[r2SCAN meta-GGA] InCuCaBa (No. 160): resistivity times mean free path, ρλ (in the basal plane) = 24.35 10⁻¹⁶ Ω m², resistivity times mean free path, ρλ (along c) = 32.99 10⁻¹⁶ Ω m²
[DFT (PBEsol)] Na2LiBrI2 (Cmcm): volume = 28.4 Å³ per atom
[r2SCAN meta-GGA] PtMo₃Nb₄ (No. 47): volume = 16.7 Å³ per atom
[LAK] AlB₄Sb₅ (No. 160): density of states within about 0.2 eV of the Fermi level = 0.076 states/eV per atom
[PET-MAD-S 1.6 (machine-learned potential)] SrAs₂O₆ (No. 12): volume = 12.9 Å³ per atom
[r2SCAN meta-GGA] Zn₂Be₂Te₃S (No. 6): volume = 23.1 Å³ per atom
[r2SCAN meta-GGA] ZnCdTl₂F₆ (No. 123), pressure: 2 GPa: change in volume = -2.484 %
[PET-OMat-S (machine-learned potential)] Rh₃CoAs₄ (No. 6): transverse speed of sound in a polycrystal = 2.553 km/s, elastic Debye temperature = 342.8 K
[DFT (PBEsol)] RhCoLa₂Si₆ (No. 38): formation energy = -0.84 eV per atom
[HSE06 hybrid DFT] Ni₅TiP (No. 123): calculated band gap = 0.00 eV
[r2SCAN meta-GGA] SnCu₄ (No. 87), (001) plane strained biaxially by -0.8%: volume = 13.4 Å³ per atom
[DFT (PBEsol)] Al₃BP₄ (No. 38): volume = 18.1 Å³ per atom